Computed values

- SrMgZn [#129], (101) surface, 7.9 Å thick film: LDA (remark: doubtful: it includes the strain energy of another functional's geometry) specific surface energy 0.8 J m⁻²
- AuAgF$_{6}$ [#149], V$_\text{F}^{0}$, 24 atoms/cell: r2SCAN+rVV10 total spin moment per cell 1 μ_B, highest spin moment of any atom 0.486 μ_B
- WIr$_{3}$Co$_{2}$ [#12], (110) surface, 5.1 Å thick film: PBEsol+DMFT largest persistent d-electron local moment in the paramagnet 1.389 μ_B, largest instantaneous d-shell magnetic moment 1.812 μ_B, m*/m$_{band}$ 2.417
- La$_{3}$Ag$_{4}$Sn$_{2}$Ge$_{2}$ [#12], (110) surface, 19.4 Å thick film: PBEsol specific surface energy 1.1 J m⁻²